{"formula": "LuCuZr2N4", "sg": "P-3m1", "xc": "a learned potential, on a structure that the potential relaxed and DFT didn't", "volume by a learned potential, on a structure that it relaxed and DFT didn't [Å³ per atom]": 13.15, "formation energy by a learned potential, on a structure that it relaxed and DFT didn't [eV per atom]": -1.480, "energy above rivals by a learned potential, on a structure that it relaxed and DFT didn't [meV per atom]": 39}